DFT results

MgCdTe2 (space group #31) | r2SCAN+rVV10 | m*_h,a: 0.41 m₀ | m*_h,∥c: 1.3 m₀ | hole effective mass along the b axis: 1.6 m₀
V9S8 (space group #1) | r2SCAN shifted to the HSE06 gap | calculated onset energy in excess of the band gap E_g: 0.05 eV | energy at which direct absorption first reaches 10 per micrometre: 0.87 eV | linear absorption coefficient (direct transitions, 589 nm): 43 per μm | η_max of an ideal 0.5 μm thick solar cell (direct transitions only): 23.3 %